Calculated properties

threefold-coordinated Ge with a dangling bond, bonded to two Ge and one Si, near the interface of SiO2 on strain-relaxed Si0.25Ge0.75(001), 0.5 Å into the Si0.25Ge0.75 from interface 2, Fermi level at the VBM of Si0.25Ge0.75, against H2 molecules by hybrid DFT (HSE06) (remark: one site in one model; not checked against measurements) -> formation energy from the H-passivated site (charge +1) 1.54 eV, formation energy from the H-passivated site (charge 0) 1.01 eV, formation energy from the H-passivated site (charge -1) 1.02 eV
wurtzite AlN with 8.33% Lu on the cation sublattice, (0001) film at 0% biaxial strain, one quasi-random Al44Lu4N48 cell, uniform polarization reversal through the layered hexagonal structure by r2SCAN+rVV10 -> mean travel of the anions relative to the cations 1.160 Å, effective charge of an anion over its travel -2.98 e
MoSi2 (I4/mmm), Ti on Mo's site at the stacking fault on (110), with a shift of 1/4[1-11] by PBEsol on r2SCAN geometries (remark: not checked against measurements) -> segregation energy (on the site nearest the fault plane, negative if bound) -0.260 eV
gas-phase dissociative electron attachment e⁻ + MgCpH → MgCp⁻ + H by ωB97M-V//ωB97X-D3(BJ) (remark: not checked against measurements) -> thermochemical threshold energy at 0 K 2.10 eV